the (11$\bar{2}$0) BaCu$_{2}$Si surface in P6$_{3}$/mmc (d$_{slab}$ = 10.3 Å) was studied in HSE06, where its vacuum work function equals 2.82 eV. The (11-20) surface of PdAuIn in R-3m (6.6 Å film) was studied in PBEsol, where its vacuum work function equals 4.57 eV. A 2D slab of CaGe$_{2}$P$_{2}$ in R$\bar{3}$m (2-layer stack) was studied in HSE06 (remark: doubtful), where its vacuum work function equals 3.69 eV. the (101) HfZr$_{2}$Zn$_{3}$ surface in P4/mmm (d$_{slab}$ = 12.4 Å) was studied in PBEsol, where its vacuum work function equals 3.98 eV. Within PBEsol, the (100) La$_{2}$Ni$_{2}$Ga surface in C2/c (d$_{slab}$ = 13.6 Å) is found to have a vacuum work function of 2.48 eV. Within r²SCAN+SOC, the (110) TiNbVIr surface in F$\bar{4}$3m (d$_{slab}$ = 6.5 Å) is found to have a vacuum work function of 4.46 eV. The (010) surface of La3NiSi3 in Imm2 (10.8 Å film) was studied in r²SCAN+rVV10, where its vacuum work function equals 3.66 eV. the (110) Heusler ScPd$_{2}$Sn surface in Fm$\bar{3}$m (d$_{slab}$ = 4.6 Å) was studied in r²SCAN+SOC, where its vacuum work function equals 3.84 eV. A neutral vacant Cd site in a sheet of cadmium chloride (calculated in a cell of 36 atoms) was studied in PBEsol, where its vacuum work function equals 7.91 eV. Within PBEsol, the (11$\bar{2}$0) zirconium carbosulfide MAX phase surface (d$_{slab}$ = 6.8 Å) is found to have a vacuum work function of 3.36 eV. The (001) surface of Ta4NbC4 in I4/m (8.9 Å film) was studied in HISS+SOC, where its vacuum work function equals 3.68 eV. the (110) V$_{3}$PdCu surface in I4mm (d$_{slab}$ = 4.2 Å) was studied in optPBE-vdW, where its vacuum work function equals 4.62 eV. the (010) InAu$_{2}$SnBi surface in C2/m (d$_{slab}$ = 4.4 Å) was studied in HSE06, where its vacuum work function equals 4.04 eV. Within LDA, the (100) La$_{3}$SnSb$_{2}$ surface in Immm (d$_{slab}$ = 9.0 Å) is found to have a vacuum work function of 3.88 eV. Within HSEsol, the (11$\bar{2}$0) V$_{4}$InAlC$_{2}$ surface in P$\bar{6}$m2 (d$_{slab}$ = 5.9 Å) is found to have a vacuum work function of 3.98 eV. The (110) surface of Mn2Ag2AsS6 in C2/m (15.2 Å film) was studied in HSE06 (remark: not the ground state), where its vacuum work function equals 5.04 eV. Within LDA, the (11$\bar{2}$0) vanadium digermanide surface in P6$_{2}$22 (d$_{slab}$ = 4.0 Å) is found to have a vacuum work function of 4.73 eV. the (110) BaCuMnSe$_{3}$ surface in Cmcm (d$_{slab}$ = 11.4 Å) was studied in PBEsol, where its vacuum work function equals 4.07 eV. the (110) Hf$_{3}$Zr$_{2}$C$_{5}$ surface in I4/mmm (d$_{slab}$ = 9.3 Å) was studied in HISS, where its vacuum work function equals 4.16 eV. Within HSE06, the (001) Pt$_{6}$Ni$_{5}$P surface in Immm (d$_{slab}$ = 11.5 Å) (remark: doubtful) is found to have a vacuum work function of 4.92 eV. The (010) surface of Ba3Zn4Ge2 in C2/m (6.6 Å film) was studied in r2SCAN, where its vacuum work function equals 2.94 eV. Within HISS, the (100) CaNiSb$_{2}$ surface in P4/nmm (d$_{slab}$ = 8.6 Å) (remark: doubtful) is found to have a vacuum work function of 4.15 eV. Cl at the Se position in a sheet of tantalum diselenide (substituted fraction x = 1/24) was studied in BEEF-vdW, where its vacuum work function equals 5.60 eV. the (11$\bar{2}$0) Y$_{2}$AsSb surface in P6$_{3}$/mmc (d$_{slab}$ = 10.4 Å) was studied in mBEEF, where its vacuum work function equals 4.00 eV. Within r²SCAN+SOC, the (11-20) surface of BaAgZn2 in R3m (4.5 Å film) is found to have a vacuum work function of 2.82 eV. Within PBEsol, the (100) surface of WFe2Ni in I-4m2 (3.6 Å film) is found to have a vacuum work function of 4.73 eV. Within r²SCAN+D3(BJ), the (10$\bar{1}$0) Sc$_{3}$PdAl$_{3}$Si$_{2}$ surface in P$\bar{6}$2m (d$_{slab}$ = 22.8 Å) is found to have a vacuum work function of 3.29 eV. the (001) Ti$_{3}$Cu$_{2}$Al$_{4}$ surface in C2/m (d$_{slab}$ = 6.8 Å) was studied in BEEF-vdW, where its vacuum work function equals 4.43 eV. Within r2SCAN, the (010) La$_{2}$YRhPd$_{2}$Sn$_{3}$ surface in Amm2 (d$_{slab}$ = 6.5 Å) is found to have a vacuum work function of 2.60 eV. Within r2SCAN, a (100) surface slab of Sc$_{2}$Co$_{2}$Zn (thickness ≈ 10 Å, indices referred to the ordered cell) is found to have a vacuum work function of 3.89 eV. Within optPBE-vdW, the (001) cerium antimonide surface in Fm$\bar{3}$m (d$_{slab}$ = 9.4 Å) is found to have a vacuum work function of 3.73 eV. Within r²SCAN+rVV10, the (101) Hf$_{5}$Fe$_{4}$Pd surface in P4/mmm (d$_{slab}$ = 6.0 Å) is found to have a vacuum work function of 4.02 eV.